Calculated properties

| Crystal | Symmetry | System | Theory | Remark | Result |
|---|---|---|---|---|---|
| rhombohedral LaNiO3 | - | Te_Ni, x_Te = 25% | HSE12 | - | total spin magnetic moment of the cell 6 μB; highest spin moment of any atom 1.765 μB |
| CaCoCuGe2 | I-4m2 | neutral Ge-on-Cu antisite, 25-atom cell | vdW-DF-cx | doubtful | total spin magnetic moment of the cell 0.690 μB |
| trirutile Ta2VO6 | - | Cl_O (site 2 of 2), substitution level 1/24 | r2SCAN | not the ground state | total spin magnetic moment of the cell 11 μB; highest spin moment of any atom 2.222 μB |
| ordered CdS0.25Se0.75 | P3m1 | Ga_Cd (site 3 of 8), substitution level 1/24 | PBEsol | doubtful | total spin magnetic moment of the cell 0.095 μB; highest spin moment of any atom 0.021 μB |
| Al3B3As4Sb2 | P3m1 | Zn_Al (site 3 of 3), x_Zn = 16.7% | LDA | doubtful | total spin magnetic moment of the cell 0.000 μB; highest spin moment of any atom 0.000 μB |
| WVS2Se2 | Pm | neutral S_i, supercell size: 24 atoms | HSE06+D3(BJ) | - | total spin magnetic moment of the cell 4.138 μB; highest spin moment of any atom 1.202 μB |
| beta-CuCNS | P63mc | Rh_Cu, x_Rh = 25% | PBEsol+U | doubtful | total spin magnetic moment of the cell 0.250 μB; highest spin moment of any atom 0.147 μB |
| RbKHgTe | F-43m | Ba substituting for K, 1 in 8 | r²SCAN+D3(BJ) | doubtful | total spin magnetic moment of the cell 0.000 μB; highest spin moment of any atom 0.000 μB |